First-principles data

Nb6MoRh (Cmmm) by DFT (PBEsol) → mean atomic volume 16.6 Å³/atom
Al2 Ge1 S1 (I-42d, No. 122) by SevenNet-l3i5 (machine-learned potential) → K_0 65 GPa
Ag1 Ca2 Si1 (Fm-3m, No. 225) by PET-OMAD-S (machine-learned potential) → formation enthalpy -0.36 eV per atom
N1 V3 (P6_322, No. 182), on the lattice of W3N by r2SCAN meta-GGA → mean density of states in a window of roughly ±0.2 eV centred on E_F 0.999 states/eV per atom
Al1 As4 Ga3 In2 P2 (P1, No. 1) by HSE06 hybrid DFT → calculated band gap 1.41 eV
Br2 Nb1 Se2 (P-1, No. 2) by rVV10 → frequency of the lowest Γ-point optical mode (negative values denote imaginary frequencies) 57.93 cm-1
Ru5Ni (P4/mmm) by r2SCAN meta-GGA → mean density of states in a window of roughly ±0.2 eV centred on E_F 1.211 states/eV per atom
Bi1 Lu2 O8 Ta1 (C2, No. 5) by DFT (PBEsol) → electron effective mass 0.81 m₀
Ag2 Cs2 Se1 Te1 (P4mm, No. 99) by DFT-LDA (remark: without LO-TO splitting) → highest-frequency Γ mode without LO–TO splitting 133 cm-1
Fe1 N2 (Pnnm, No. 58), on the lattice of RuN2 by DFT (PBEsol) → mean density of states in a window of roughly ±0.2 eV centred on E_F 1.172 states/eV per atom, spin polarization around the Fermi energy -61.18 %, largest local magnetic moment (spin contribution) 1.667 μB
Al1 In4 N5 (R3m, No. 160) by r2SCAN+rVV10+SOC (remark: doubtful: the gap is so narrow that the bands may be inverted) → directional harmonic mean hole mass ⟨1/m_h*⟩⁻¹ 0.128 m₀
Au2 La1 Sb2 Sr1 (P-3m1, No. 164) by vdW-DF-cx → mean density of states in a window of roughly ±0.2 eV centred on E_F 0.374 states/eV per atom
B2 Fe1 Rh1 Sr1 (I-4m2, No. 119) by r2SCAN meta-GGA (remark: doubtful: a missing or small moment may come from starting with too little spin, or none; without LO-TO splitting) → highest-frequency Γ mode without LO–TO splitting 661 cm-1
Cu1 Ni1 Ru2 (R-3m, No. 166) by DFT (PBEsol) → mean density of states in a window of roughly ±0.2 eV centred on E_F 1.242 states/eV per atom, Fermi-surface average of v_F 3.236 10⁵ m/s, isotropic shear modulus μ (Hill approximation) 113.6 GPa, Young's modulus E in the Hill approximation 298.0 GPa, c11 453.9 GPa, c12 218.6 GPa
C1 N1 Nb1 Ti1 (P-3m1, No. 164) by AM05 (remark: doubtful: it includes the strain energy of another functional's geometry) → formation enthalpy -1.01 eV per atom
Mo5 Nb2 Ta1 (I4/mmm, No. 139), -0.5% biaxial strain in the (001) plane by r2SCAN+SOC → mean atomic volume 16.3 Å³/atom